Simulation summary

- bare p(2x2) Si(100) slab with buckled Si–Si dimers, band of the Si-N stretch of N bonded to two C and Si (mixed with the motion of the slab's own bonds; one mode per cell) at the reacting site after the step Hf(NEtMe)4 → Hf(NEtMe)3* + NEtMe*, 1.2 nm² supercell: rev-vdW-DF2 (remark: the product may have lower forms) mean internuclear distance r of the bonds taking part in the stretch 1.757 angstrom
- amorphous SiO2 with 4.1 OH per nm², band of the symmetric C-H stretch of CH3 bonded to Si (3 modes per cell) at the reacting site after the step O-H* + SiMe3Cl → O-SiMe3* + HCl, 1.5 nm² cell: r2SCAN+rVV10 (remark: one small patch, and a learned potential made the glass; the product may have lower forms) mean internuclear distance r of the bonds taking part in the stretch 1.095 angstrom, bond-projected interatomic force constant in Cartesian coordinates 29.9 eV/Å²
- β-Si3N4(0001) with 6.0 NH2 and 6.0 NH per nm², band of the symmetric N-H stretch of weakly hydrogen-bonded NH2 bonded to Si (4 modes per cell) at the reacting site before the step N-MoF5* + NH3 → N-MoF4(NH2)* + HF (earlier: MoF6 binds at N-H and loses F as HF; one surface proton had also moved), 1.5 nm² cell: rev-vdW-DF2 mean internuclear distance r of the bonds taking part in the stretch 1.022 angstrom
- hydroxylated (-111) face of monoclinic-phase HfO2 with singly coordinated OH at 2.3 nm⁻² and bridging OH at 2.3 nm⁻², band of the O-H stretch of hydrogen-bonded OH bonded to two Hf (the lower in wavenumber of 2 such; one mode per cell) at the reacting site after the step O-H* + Hf(OMe)4 → O-Hf(OMe)3* + MeOH, 1.3 nm² supercell: r2SCAN+rVV10 (remark: the product may have lower forms) mean internuclear distance r of the bonds taking part in the stretch 0.989 angstrom, bond-projected interatomic force constant in Cartesian coordinates 37.0 eV/Å², HB length (H...O) 1.79 angstrom
- Ge(111) with a full monolayer of Cl in on-top sites, band of the Ge-Cl stretch of Cl bonded to Ge (mixed with the motion of the slab's own bonds; 9 modes per cell), 1.2 nm² supercell: rev-vdW-DF2 mean internuclear distance r of the bonds taking part in the stretch 2.174 angstrom